| Crystal | Case | Theory | Remark | Minimum Si–O bond length [Å] | Maximum Si–O bond length [Å] | Si–O(surf) bond length [Å] | Vertical offset Δz from the highest non-H atom of the pre-adsorption surface [Å] |
|---|---|---|---|---|---|---|---|
| monoclinic ZrO₂(1̄11) hydroxylated to 4.5 bridged OH groups/nm² | Si atom (bonded to 4 O, and to O of the surface) of intact adsorbed Si(OEt)4, surface concentration Γ = 0.75 nm⁻² | r2SCAN+rVV10 | a bond of the surface opens | 1.69 | 1.78 | 1.74 | 0.9 |